First-principles data

Compound, Symmetry, System, Theory, Remark, Isotropic ¹⁷⁷Hf hyperfine coupling a [MHz], Axial ¹⁷⁷Hf hyperfine coupling b (A∥ = a + 2b) [MHz]
monoclinic HfO2, P21/c, "H–Sc defect pair (H_i–Sc_Hf), charge -1, spin 1/2, about C1 symmetry, nucleus: Hf with 7 O at 2.04 to 2.26 Å, 5.79 Å from the atom with the most spin", PBEsol on HSE06 geometries, "hardly checked against measurements for such a metal; this charge is never the stable one; the orbital term is left out, and may be large; the isotropic part lacks core polarization", 23.2, -0.55